Simulation summary

According to ωB97M-V/SMD//B3LYP-D4 with no outer waters, aqueous [Zn(CH2N5)(OH)(H2O)3] (distorted trigonal bipyramidal, singlet, ligand bound by 1 ring N; ligand, in any protonation state: 5-aminotetrazolate) has an IAO partial charge of Zn of 1.54 e, an intrinsic atomic orbital charge on the 5-aminotetrazolate ligand of -0.77 e, an IAO partial charge of the OH ligand of -0.83 e, a mean IAO partial charge on the H₂O ligands of 0.02 e and a q_IAO(most positive H) of 0.435 e.